{"compound": "amorphous In-Ga-Zn oxide (In:Ga:Zn = 4:1:1)", "system": "Ga atom (bonded to 5 O; 3.02 Å from the defect) at an O vacancy holding one H (charge -1; as H on metal; the missing O was bonded to 3 In and 1 Ga; nearest metals In at 1.6 Å, In at 1.7 Å, In at 2.5 Å, In at 3.3 Å and In at 3.4 Å)", "method": "r²SCAN", "remark": "not checked against measurements; a learned potential made the glass; it may ionize in a larger cell; metals trap two of the electrons, and in HSE06 such forms are almost never as stable as charge +1; without the cell's charged background, about 0.2 eV higher per unit of positive charge; with the core hole its sign may differ", "initial-state Ga 1s core-level shift (CLS) from the mean Ga binding energy in the defect-free film [eV]": 0.27, "change in the atom's initial-state Ga 1s binding energy on introducing the defect [eV]": 0.02}
{"compound": "θ-Al2O3", "space_group": "C2/m", "system": "F on O's site next to a vacancy of O, in the lowest form on its migration path", "method": "HSE", "remark": "the pair may not be bound; a rival form or path lies close; not checked against measurements", "relaxation volume in charge state +3 with the Fermi level at the valence band maximum [Å3]": 4.5, "ΔV_rel (q = +3, EF = EC) [Å3]": 26.3}